DFT results

According to PBEsol+DMFT, orthorhombic Pb4Mn (space group Fmmm, no. 69) (same cell size and shape as MnSn4) has a calculated bandgap of 0.00 eV.

According to hybrid DFT (HSE06), trigonal palladium ditelluride (PdTe2) (space group P-3m1, no. 164) (+0.75% shear, axes [0001] and [1-100]) has a calculated bandgap of 0.00 eV. As measured, unstrained PdTe2 (C6, P-3m1) has a band gap of 0 eV (a metal, no gap).

At the HSE06+D3(BJ) level, SnTaSTe3 (space group P3m1) shows a calculated bandgap of 0.00 eV.

At the GW (G0W0 from PBEsol) level, triclinic Ga3AlIn2Se6 (space group P-1, no. 2) (P-1 atomic arrangement with 20% mixed pairs) shows a calculated bandgap of 1.50 eV.

At the HSE06+D3 level, Hf2SnS5Se (space group P3m1) (-3% biaxial strain in the (0001) plane) shows a calculated bandgap of 0.80 eV.

At the hybrid DFT (HSE06) level, C11b molybdenum digermanide (-2.4% equibiaxial strain in (100)) shows a calculated bandgap of 0.00 eV. When unstrained MoGe2 (phase not stated) is measured, the band gap is 0 eV (metallic, no gap).

According to QSGW, tetragonal Mg4RbSb3 (space group P4/mmm, no. 123) has a calculated bandgap of 1.57 eV.

At the BEEF-vdW level, triclinic CuAg2PO4 (space group P1, no. 1) shows a calculated bandgap of 0.54 eV.

According to DD-r2SCANH, rhombohedral TaLi7O6 (space group R3, no. 146) (+3% shear, axes [11-20] and [1-100]) has a calculated bandgap of 7.58 eV.

At the hybrid DFT (HSE06) level, tetragonal Al2Ag2Y (space group I4/mmm, no. 139) shows a calculated bandgap of 0.00 eV.

According to DFT-PBEsol, orthorhombic GaAgNi4 (space group Cmmm, no. 65) has a calculated bandgap of 0.00 eV.

According to DFT-PBEsol, La4PtO8 (space group Cmmm) has a calculated bandgap of 1.75 eV.

At the hybrid DFT (HSE06) level, In3Al2N2Sb3 (space group R3m) shows a calculated bandgap of 0.00 eV.

At the HISS level, alpha-WLa2O6 shows a calculated bandgap of 5.09 eV.

At the DFT-PBEsol level, orthorhombic Pt3Ir3Cr2 (space group Fmmm, no. 69) (same cell size and shape as Cr2Co3Ir3) shows a calculated bandgap of 0.00 eV.

According to revM11, Ag2AlGaO4 (space group P2/m) (on the lattice of Ag2ScAlO4) has a calculated bandgap of 8.17 eV.

According to DFT (r2SCAN), hexagonal PdNaCsSi2 (space group P-6m2, no. 187) has a calculated bandgap of 0.53 eV.

At the vdW-DF2 level, hexagonal Ni3YB2 (space group P6/mmm, no. 191) (same cell size and shape as YRh3B2) shows a calculated bandgap of 0.00 eV.

According to B3LYP, rhombohedral PtCoF6 (space group R-3, no. 148) has a calculated bandgap of 3.16 eV.

According to rev-vdW-DF2, triclinic As4SeO7 (space group P-1, no. 2) has a calculated bandgap of 2.01 eV.

At the hybrid DFT (HSE06) level, monoclinic Cu2NaKRb2Sb2 (space group Pm, no. 6) shows a calculated bandgap of 1.55 eV.

At the M06-HF level, orthorhombic carbon dioxide (CO2) (space group Cmce, no. 64) shows a calculated bandgap of 14.91 eV.

At the rVV10 level, cubic carbon diselenide (CSe2) (space group Pa-3, no. 205) shows a calculated bandgap of 2.14 eV.

According to PBE0-1/3, triclinic copper(II) hexafluorosilicate (CuSiF6) (space group P-1, no. 2) has a calculated bandgap of 7.42 eV.

At the rev-vdW-DF2 level, tetragonal Al2BiLuO6 (space group P4/mmm, no. 123) shows a calculated bandgap of 2.80 eV.

At the SCAN0 level, tetragonal Ag2BeSiTe4 (space group I-42m, no. 121) shows a calculated bandgap of 1.69 eV.

According to B3LYP, CdSe (space group R3m) has a calculated bandgap of 1.73 eV. In experiments on CdSe (phase not stated), the band gap is 1.7 eV (n-type electrode).

At the hybrid DFT (HSE06) level, Al5InN2As4 (space group P3m1) shows a calculated bandgap of 0.00 eV.

At the DFT (LDA) level, cubic Ir7Cr (space group Fm-3m, no. 225) (+1.5% equibiaxial strain in (111)) shows a calculated bandgap of 0.00 eV.

According to WC, rhombohedral CoV3Hf2 (space group R-3m, no. 166) has a calculated bandgap of 0.00 eV.

According to hybrid DFT (HSE06), cubic Ga12W (space group Im-3, no. 204) has a calculated bandgap of 0.00 eV.

At the r2SCAN-L level, orthorhombic Ru2InYO7 (space group Imma, no. 74) (remark: not the ground state) shows a calculated bandgap of 0.00 eV.